First-principles data

MgCu$_{2}$Ga$_{3}$ in Immm, No. 71 was studied in DFT-r2SCAN, where its absorption cross section per unit volume of a small sphere in water from 400 to 700 nm equals 9.3 μm²/μm³ and its absorption cross section per unit volume of a small sphere in water from 700 to 1350 nm equals 2.6 μm²/μm³.
Ca$_{2}$AgFeO$_{3}$Se in P4/nmm, No. 129 was studied in DFT-r2SCAN, where its effective mass of electrons equals 12.00 mₑ.
BaAgIn$_{2}$Ge in Imm2, No. 44 was studied in DFT-r2SCAN, where its colour parameter L* equals 79, its redness (a*) equals -1, its CIELAB yellow-blue coordinate b* equals 1 and its chroma (C*$_{ab}$) equals 2.
Within r2SCAN+rVV10 shifted to the HSE06 gap, Tb(NO$_{3}$)$_{3}$ in P2$_{1}$/c, No. 14 is found to have a n$_{b}$(589 nm) of 1.67, an index of refraction at 589 nm along a principal axis tilted 35° from a of 1.69 and a refractive index at 38° from [001] at a wavelength of 589 nm of 1.80.
Ba$_{3}$Sr$_{7}$Ca$_{2}$ in Cmmm, No. 65 was studied in DFT-r2SCAN, where its number of electrons in occupied 5p states per Ba atom equals 6.0 and its barycentre of the filled part of the Ba 5p band referenced to the Fermi energy equals -14.59 eV.
V$_{4}$CP$_{2}$ in P$\bar{6}$2m, No. 189 was studied in DFT-r2SCAN, where its g(E$_{F}$) equals 0.69 per eV per atom.
NbRu$_{6}$Al$_{5}$ in Cmmm, No. 65 was studied in DFT-r2SCAN, where its ρλ along the worst axis equals 12.3 ×10⁻¹⁶ Ω m².
CaTi$_{3}$Bi$_{4}$ in Fmmm, No. 69 was studied in DFT-r2SCAN, where its elastic modulus c$_{44}$ equals 32.9 GPa, its elastic modulus c$_{55}$ equals 37.6 GPa and its elastic modulus c$_{66}$ equals 45.7 GPa.
Na2Mg3H8 in C2/m was studied in DFT-r2SCAN, where its average Bader charge of Na equals 0.86 e, its average Bader charge of Mg equals 1.67 e and its average Bader charge of H equals -0.84 e.
Within DFT-r2SCAN, In7Bi in I4/mmm is found to have an interband ε$_{2}$ at 0.5 eV of 214, an interband ε$_{2}$ at 0.75 eV of 107, an interband ε$_{2}$ at 1 eV of 62, an interband ε$_{2}$ at 1.25 eV of 43, an interband ε$_{2}$ at 1.5 eV of 34 and an interband ε$_{2}$ at 2 eV of 18.
TiPt$_{9}$Al$_{2}$ in P4/mmm, No. 123 was studied in DFT-r2SCAN, where its formation energy equals -0.81 eV/atom.
ZrMn$_{4}$Pt$_{15}$ in P4/mmm, No. 123 was studied in DFT-r2SCAN, where its DOS at E$_{F}$ with SOC equals 0.73 per eV per atom and its atomisation energy per atom including spin-orbit effects equals 5.40 eV/atom.
La$_{3}$IrNSe in P2$_{1}$/m, No. 11 was studied in r2SCAN+rVV10, where its elastic modulus c$_{44}$ equals 21.4 GPa, its elastic modulus c$_{55}$ equals 19.5 GPa, its elastic modulus c$_{66}$ equals 33.0 GPa, its elastic modulus c$_{15}$ equals 2.1 GPa, its elastic modulus c$_{25}$ equals 1.7 GPa and its elastic modulus c$_{35}$ equals 0.6 GPa.
Within DFT-r2SCAN, Sc3PtGaAl2Ge2 in Amm2 is found to have a reflectance at a wavelength of 450 nm of 50 %, a reflectance at a wavelength of 550 nm of 52 %, a reflectance at a wavelength of 633 nm of 49 % and a reflectance at a wavelength of 650 nm of 49 %.
Y4SiSbTe2 in P2/m was studied in r2SCAN+rVV10, where its reflection dip wavelength λ$_{dip}$ equals 440 nm and its reflectance at the local minimum of the reflection spectrum equals 31 %.
Within r2SCAN+rVV10, K$_{3}$TbY$_{2}$S$_{6}$ in C2/m, No. 12 is found to have a cell volume per atom of 25.6 Å3/atom.
Dy$_{3}$Si$_{2}$O$_{6}$Cl$_{5}$ in C2/m, No. 12 was studied in DFT-r2SCAN, where its cell volume per atom equals 19.3 Å3/atom.
Within DFT-r2SCAN, Y5Si3 in I4/mcm is found to have an average Bader volume of Y of 18.5 Å^3 and an average Bader volume of Si of 33.9 Å^3.
BaSr$_{2}$Pd in Cmcm, No. 63 was studied in r2SCAN+rVV10, where its reflectance at a wavelength of 450 nm equals 44 %, its reflectance at a wavelength of 550 nm equals 53 %, its reflectance at a wavelength of 633 nm equals 58 % and its reflectance at a wavelength of 650 nm equals 58 %.
Within r2SCAN+rVV10, C$_{18}$H$_{20}$N$_{2}$NiO$_{4}$ in P$\bar{1}$, No. 2 is found to have an average Bader charge of N of -0.69 e, an average Bader charge of H of 0.10 e, an average Bader charge of Ni of 1.06 e, an average Bader charge of C of 0.12 e and an average Bader charge of O of -0.98 e.
Zr$_{3}$IrS in Cmcm, No. 63 was studied in DFT-r2SCAN, where its colour parameter L* equals 79, its redness (a*) equals -1, its CIELAB yellow-blue coordinate b* equals 9 and its chroma (C*$_{ab}$) equals 10.
YNb$_{6}$Sn$_{6}$ in Immm, No. 71 was studied in DFT-r2SCAN, where its average Bader volume of Y equals 16.6 Å^3, its average Bader volume of Nb equals 17.6 Å^3 and its average Bader volume of Sn equals 25.9 Å^3.
Within DFT-r2SCAN, BaLaIn$_{2}$Sn$_{2}$ in P$\bar{3}$m1, No. 164 is found to have a V$_{zz}$ at the Sn nucleus of 2.87 ×10²¹ V/m² and an asymmetry parameter η of the Sn EFG tensor of 0.00.
Ta$_{6}$NbPt in Amm2, No. 38 was studied in DFT-r2SCAN, where its average Bader charge of Ta equals 0.23 e, its average Bader charge of Nb equals 0.50 e and its average Bader charge of Pt equals -1.89 e.